DFT results

* LuNi2O4 (space group Fd-3m), (100) surface, ending in half a plane of Lu over 2 O: r2SCAN meta-GGA work function 5.05 eV
* ZrNi4Sn (space group F-43m), (111) surface, ending in Sn over Ni: r2SCAN meta-GGA work function 4.64 eV
* Sr3YMg4 (space group P4/mmm), (001) surface, ending in Mg over Sr: r2SCAN meta-GGA work function 3.37 eV
* YZnAl (space group P6$_3$/mmc, no. 194), (10$\bar{1}$0) surface, top layer half a layer of Y, then ZnAl: r2SCAN meta-GGA work function 2.89 eV
* Ca2PtZn6 (space group P-3m1), (0001) surface, ending in 3 Zn over Ca: r2SCAN meta-GGA work function 4.26 eV
* perovskite MnVO$_3$ (space group Pnma, no. 62), (100) surface, top layer 2 O, then MnO: r2SCAN meta-GGA work function 4.29 eV
* LaMgNi4 (space group F-43m), (100) surface, ending in 2 Ni over La: r2SCAN meta-GGA work function 3.68 eV
* Sr$_2$Pd$_2$Al (space group Fdd2, no. 43), (010) surface, top layer Sr, then Pd: r2SCAN meta-GGA work function 2.27 eV
* LaNi$_2$Al$_5$ (space group Immm, no. 71), (011) surface, top layer Al, then Ni: r2SCAN meta-GGA work function 4.39 eV
* LaNiSi (space group I4$_1$md, no. 109), (112) surface, top layer Ni, then La: r2SCAN meta-GGA work function 3.22 eV
* NbMn2 (space group P63/mmc), (10-11) surface, ending in NbMn over Mn: r2SCAN meta-GGA work function 4.14 eV
* In3BiTe (space group P21/m), (100) surface, ending in In over Te: r2SCAN+rVV10 work function 4.15 eV